[vdW-DF-C09] SnSiO4 (Pmn21), +0.5% biaxial strain in the (001) plane: electron effective mass m* = 0.28 m0
[r2SCAN meta-GGA] monoclinic ordered Mg₀.₅Hg₁.₅GeSe₄ (C2), (001) in-plane biaxial strain of -0.8%: electron effective mass m* = 0.11 m0
[GGA-PBEsol] rhombohedral ordered Sc₀.₇₅In₀.₂₅N (R-3m): electron effective mass m* = 0.42 m0
[r2SCAN meta-GGA] rhombohedral Al1 B1 N2 (R3m), (0001) in-plane biaxial strain of -2%: electron effective mass m* = 0.42 m0
[GGA-PBEsol] orthorhombic Al1 N3 Sc2 (Immm), (001) in-plane biaxial strain of -1.5% (remark: doubtful: the gap is so narrow that the bands may be inverted): electron effective mass m* = 0.29 m0
[rSCAN] rhombohedral Ag1 Br1 Cl1 Na1 (R3m): electron effective mass m* = 0.32 m0
[GLLB-SC] trigonal ordered Ga₀.₅Al₀.₅N (P3m1), (0001) in-plane biaxial strain of -3%: electron effective mass m* = 0.27 m0
[WC] rhombohedral ordered AlIn₀.₅Ga₀.₅S₃ (R3): electron effective mass m* = 0.13 m0
[DFT-LDA] BiTaBr8 (P2/m) (remark: doubtful): electron effective mass m* = 0.55 m0
[GLLB-SC] monoclinic ordered Si₀.₅Ge₀.₅ (C2/m) (remark: doubtful): electron effective mass m* = 0.30 m0
[revPBE] Hf1 S3 Se1 Sn1, sheet: electron effective mass m* = 0.34 m0
[GGA-PBEsol] tetragonal ordered Ba₀.₅Sr₀.₅HfO₃ (P4/mmm), (110) in-plane biaxial strain of +0.8%: electron effective mass m* = 0.47 m0
[mBJ] cubic Ge1 O3 Ti1 (Pm-3m) (remark: doubtful): electron effective mass m* = 0.77 m0
[PBE+D3(BJ)] monoclinic ordered In₀.₅Al₁.₅O₃ (Cm), (001) in-plane biaxial strain of +1%: electron effective mass m* = 0.33 m0
[rev-vdW-DF2] tetragonal Ge1 Hf1 O4 (I4₁/a), (001) in-plane biaxial strain of -1.5%: electron effective mass m* = 0.72 m0
[DFT-LDA] monoclinic Ga1 In1 O3 (Cm), uniaxial strain ε = +2% along [010]: electron effective mass m* = 0.16 m0